First-principles data

With DFT-PBEsol, we obtain for BaCrS3 [P6_3/mmc] a lattice constant a of 6.582 Å and a lattice constant c of 5.480 Å. With DFT-r2SCAN, we obtain for ZnAlAsSe [R3m] a hole mass (harmonic mean over directions) of 0.283 m_e. With DFT-HSE06, we obtain for Rb2PdBr2ClI [Amm2] an energy of formation of -1.39 eV/atom. With r2SCAN+SOC, we obtain for a (010)-oriented La2CuSn6 surface [Amm2] (8.9-Å-thick slab) a calculated band gap of 0.00 eV. Calculations on a (11-20)-oriented GaAl4AsSb4 surface [R3m] (4.3-Å-thick slab) with HISS yield an ionization energy of 5.86 eV. Calculations on a (11-20)-oriented RbLi2AcBi2 surface [P-3m1] (7.3-Å-thick slab) with DFT-HSE06 yield a mean distance to the nearest neighbour of 3.045 Å, a distance between the film's outermost nuclei of 6.216 Å and a shortest distance between two atoms of 2.705 Å. With HSE06+D3(BJ), we obtain for a neutral missing H atom (VH) in TaTe2H [R3m] (28-atom supercell) a calculated widest gap near the Fermi level of 0.443 eV, a calculated gap between filled and empty levels of 0.311 eV, a net spin moment of the cell of 0.999 μB and a largest spin moment on one atom of 0.203 μB. Calculations on a (11-20)-oriented Y2CS surface [P6_3/mmc] (9.2-Å-thick slab) with DFT-HSE06 yield a calculated band gap of 0.69 eV.